{"compound": "an interstitial O2 molecule in amorphous In-Ga oxide (In:Ga = 1:1)", "method": "HISS", "remark": "a learned potential made the glass; not checked against measurements; only 4 of 8 sites gave a value; it may sooner change its charge at most sites; a lower hop is often missed; one hop doesn't show how mobile it is; the sites that gave a value needn't be typical", "σ of the lowest single-hop migration energy Em of O₂ over void-adjacent sites (q = 0) [eV]": 0.47}